Q: What does DFT (LDA) give for a (100) slab of tetragonal NbO4V in P-421m, tetragonal (7.0 Å film)?
A: The density of states N(E) averaged over approximately EF ± 0.2 eV is 0.526 states/eV per atom, the spin polarization near the Fermi level is 83.38 % and the largest local magnetic moment (spin contribution) is 1.217 μ_B.

Q: What does DFT-PBEsol give for a neutral N vacancy (next to 3 Al and 1 In) in InAlN2 in P3m1 (36-atom cell)?
A: The theoretical largest energy gap near the Fermi level is 1.456 eV and the theoretical ε(lowest unoccupied) − ε(highest occupied) is 0.000 eV.
Measurements on Al0.5In0.5N (alloy, wurtzite, P63mc) find an optical gap of 2.56 eV (film, sputtered on sapphire, degenerate n-type 10^20-10^21 cm-3, Burstein-Moss shifted).

Q: What does WC give for a (100) slab of tetragonal Ag3Al in I4/mmm, tetragonal (8.0 Å film) (remark: doubtful: the k-mesh, or the interpolation on it, may be too coarse)?
A: The density of states N(E) averaged over approximately EF ± 0.2 eV is 0.384 states/eV per atom.

Task: estimate the DFT-PBEsol result for Ge substituting for Si in YIr2Si2 in I4/mmm (1 in 10).
Answer: density of states N(E) averaged over approximately EF ± 0.4 eV 0.327 states/eV per atom